Q: What does HSE12 give for a (11-20) slab of InCuAg4 (No. 156) (4.4 Å thick film)?
A: The calculated band gap is 0.00 eV.